Computed values

Crystal  Space group  Method  Remark  Result
a-Al0.9Ta0.1O1.6/GaN heterojunction  -  r2SCAN meta-GGA  a learned potential made the glass  insulator density 3.60 g/cm^3; high-frequency dielectric constant of the insulator 2.79
tetragonal MoO2(100) on a cubic GaSb(110) substrate  -  r2SCAN+rVV10 with HSE06 band edges  this method failed a lab check: a barrier's change between two metals on one substrate  Schottky barrier Φn 0.586 eV; Schottky barrier Φp 0.0287 eV
cubic Fe(110) on an orthorhombic MgB7(010) substrate  -  r2SCAN+rVV10 with HSE06 band edges  this method failed a lab check: a barrier's change between two metals on one substrate  Schottky barrier Φn 1.05 eV; Schottky barrier Φp 1.10 eV
P-43m Cu3VSe4(100) on C2/m Al2O3(100)  -  r2SCAN+rVV10 with HSE06 band edges  -  valence band lineup (film measured from the substrate) 3.14 eV; conduction band lineup (film measured from the substrate) -1.80 eV
orthorhombic inverse perovskite Sr3SiO(001) covered by cubic CaO(100)  -  r2SCAN+rVV10 with HSE06 band edges  -  valence band lineup (film measured from the substrate) -3.93 eV; conduction band lineup (film measured from the substrate) 0.702 eV
Cs2GeO2Se  P-1  HSE06 hybrid DFT  -  calculated band gap Eg 3.80 eV
TiN(110)/Bi(0001) interface  -  r2SCAN+rVV10  -  reversible work per unit area to separate the interface into two free surfaces 1.11 J/m2; adhesion work (no more than twice the surface energy of the metal) 0.622 J/m2; contact angle 0 °; interface distance d_int 2.64 angstrom
monolayer GeS contacted by Cr(110)  -  r2SCAN+rVV10 with HSE06 band edges  the sheet didn't stay whole; this method failed a lab check: a barrier's change between two contacts, against spectra  Schottky barrier Φn 1.57 eV; Schottky barrier Φp 0.828 eV
Fm-3m CdO(100) on P63/mmc BN(0001)  -  r2SCAN+rVV10 with HSE06 band edges  -  valence band lineup (film measured from the substrate) 0.267 eV; conduction band lineup (film measured from the substrate) -4.37 eV
cubic CsHgF3(100) covered by orthorhombic Rb2PtS2(001)  -  r2SCAN+rVV10 with HSE06 band edges  -  valence band lineup (film measured from the substrate) 2.08 eV; conduction band lineup (film measured from the substrate) 2.16 eV
tetragonal NbP(001) on a zircon-type ZrSiO4(110) substrate, lattice match 2  -  r2SCAN+rVV10 with HSE06 band edges  this method failed a lab check: a barrier's change between two metals on one substrate  Schottky barrier Φn 1.71 eV; Schottky barrier Φp 4.78 eV
cubic TiN(100) on a rhombohedral ZnSnF6(11-20) substrate  -  r2SCAN+rVV10 with HSE06 band edges  this method failed a lab check: a barrier's change between two metals on one substrate  Schottky barrier Φn 0.362 eV; Schottky barrier Φp 5.96 eV
monolayer WSe2 contacted by Ti(11-20)  -  r2SCAN+rVV10  the sheet didn't stay whole  unrelaxed work of separation W_sep 1.85 J/m2; vertical distance between the monolayer and the surface 2.31 angstrom; contact work function 3.28 eV; vacuum level change (sheet-covered minus bare surface) 0.852 eV
R-3m PtCoO2(01-12) on I-42d AgGaTe2(101)  -  r2SCAN+rVV10 with HSE06 band edges  this method failed a lab check: a barrier's change between two metals on one substrate  Schottky barrier Φn 0.580 eV; Schottky barrier Φp 0.478 eV
tetragonal PbTiO3(100) covered by monoclinic Ni3Sn4(001)  -  r2SCAN+rVV10  this method failed a lab check: work of separation  work per unit area to separate the interface into two free surfaces 1.21 J/m2
tetragonal TaAs(103) on a B3 BeTe(110) substrate  -  r2SCAN+rVV10 with HSE06 band edges  this method failed a lab check: a barrier's change between two metals on one substrate  Schottky barrier Φn 1.54 eV; Schottky barrier Φp 0.847 eV